Computed values

Q: What does DFT (r2SCAN) give for cubic ordered Cs0.5K0.5Si (space group P23)?
A: The volume is 35.5 Å³ per atom.

Q: What does DFT (r2SCAN) give for HeTa4P (space group I422) (no spin)?
A: The volume is 15.1 Å³ per atom.

Task: estimate the r2SCAN+rVV10 result for monoclinic AgMg3O12P3Pd (space group C2/c).
Answer: volume 10.9 Å³ per atom

Q: What does r2SCAN+rVV10 give for triclinic CsS5Se4 (space group P1)?
A: The volume is 29.7 Å³ per atom.

Task: estimate the DFT (r2SCAN) result for ZnIn14TcO24 (space group P-1).
Answer: volume 12.9 Å³ per atom

Q: What does DFT (r2SCAN) give for pyrochlore O7Rh2Tl2?
A: The volume is 11.9 Å³ per atom.

Task: estimate the hybrid DFT (HSE06) result for tetragonal Ce2Ho3O16Pa3 (space group P-4m2).
Answer: volume 12.7 Å³ per atom

Q: What does r2SCAN+rVV10 give for cubic Sc4Sn3 (space group I-43d)?
A: The volume is 23.6 Å³ per atom.

Task: estimate the r2SCAN+U result for monoclinic Ni23O24Ru (space group C2/m).
Answer: volume 9.2 Å³ per atom

Q: What does r2SCAN+rVV10 give for tetragonal ordered Mg0.25Cd0.25Zn0.5Te (space group I-4)?
A: The volume is 30.9 Å³ per atom.

Task: estimate the r2SCAN+rVV10 result for trigonal Be2CaSb2 (space group P-3m1).
Answer: volume 21.9 Å³ per atom

Q: What does DFT (r2SCAN) give for tetragonal OsRu2TeV2 (space group I-4m2)?
A: The volume is 18.0 Å³ per atom.